When the gas-phase dissociation IrMeF3 → IrMeF2 + F is calculated with CCSD(T)//ωB97X-D3(BJ) (remark: not checked against measurements; a ground state's spin is unsure), the bond dissociation energy at 0 K is 2.64 eV.
When the gas-phase ion-pair formation e⁻ + SiF3(Me-amd) → SiF3⁻ + Me-amd⁺ (rearranged) + e⁻ (Me-amd: N,N'-dimethylacetamidinato) is calculated with r2SCAN-D4//ωB97X-D3(BJ) (remark: not checked against measurements), the thermochemical threshold energy at 0 K is 10.51 eV.
When dissociative electron capture by gaseous TeO2F2 to give TeO2F⁻ and atomic fluorine is calculated with r2SCAN-D4//ωB97X-D3(BJ) (remark: not checked against measurements), the thermochemical threshold energy at 0 K is -0.79 eV.
When the loss of H⁺ and 2 H2O from [ZnCl(H2O)5]⁺ in water to give [ZnCl(OH)(H2O)2] is calculated with PBE0-D3(BJ)/SMD//B3LYP-D4 with 12 explicit outer waters (remark: the same calculation in ωB97M-V/SMD missed its lab check; the method's mean absolute error on like measurements is 2.2 log units), the pKa at 25 °C is 2.4.
We ran r2SCAN on Ca/Ge co-substituted wurtzite GaN with cation-site fractions of 8.33% Ca and 8.33% Ge (zero stress, one Ga40Ca4Ge4N48 special quasirandom structure (SQS), single-domain) (remark: not checked against measurements) and found that its piezoelectric constant e33 is 0.75 C/m², its piezoelectric constant e31 is -0.38 C/m², its piezoelectric constant e15 is -0.31 C/m² and its piezoelectric constant e31,f of a clamped film is -0.60 C/m².
We ran LAK on r2SCAN geometries on a Ga atom (bonded to 5 O; 3.41 Å from the defect) at interstitial H (charge -1; as H on metal; nearest metals Ga at 1.8 Å, In at 2.0 Å, Ga at 2.8 Å, Ga at 3.0 Å and Ga at 3.2 Å) in amorphous oxide with a metal composition of In:Ga:Zn = 2:3:1 (remark: such values missed their lab check; a learned potential made the glass; usually not the lowest form at this charge) and found that its quadrupole coupling C_Q of ⁷¹Ga is -11.2 MHz.
We ran r2SCAN on V_O-F_O in theta-aluminum(III) oxide (lowest-energy configuration for each charge state) (remark: the supercell may bias an open shell's anisotropy; not checked against measurements) and found that its lowest principal value of the elastic dipole (positive if it expands the crystal) (charge 0) is -4.8 eV, its middle principal value of the elastic dipole (positive if it expands the crystal) (charge 0) is 3.1 eV and its highest principal value of the elastic dipole (positive if it expands the crystal) (charge 0) is 6.3 eV.
When (benzene)(1,3-cyclohexadiene)ruthenium adsorbed on a full inhibitor layer of acetic acid (bound by AcOH + OH* → C2H3O2* + H2O; 0.7 per nm²) on model SiOCH: methylated a-SiO2, 2.8 Si-CH3 nm⁻², 1.4 OH nm⁻² (surface cell area 1.45 nm², p = 10 Pa) is calculated with transition-state theory on rev-vdW-DF2//r2SCAN+rVV10 (remark: not checked against measurements; one patch of a glass that a learned potential made; the slab may have a lower form; with estimated vibrations), the log10 of the equilibrium fractional coverage by the intact molecule, ignoring reactions (250 °C) is -9.6.